Computed values

Crystal & Space group & Case & Functional & Remark & (0/-) level relative to the valence band maximum [eV] & (0/-) level's depth below the conduction band minimum [eV] & (-/2-) level relative to the valence band maximum [eV] & (-/2-) level's depth below the conduction band minimum [eV] \\
\hline
polar orthorhombic hafnium dioxide & Pca21 & Ti atom occupying a Hf lattice site (TiHf) & r2SCAN with HSE06 band edges & less sure for a partly filled d or f shell; the host's gap may be too narrow; this method missed its lab check & 3.95 & 2.13 & 4.97 & 1.11 \\